formula & symmetry & system & theory & remark & maximum zone-center phonon frequency (no LO-TO splitting) [cm-1] \\
\hline
B2 CoGa & Pm-3m & +2% uniaxial strain along [001] & r²SCAN & without LO-TO splitting & 246 \\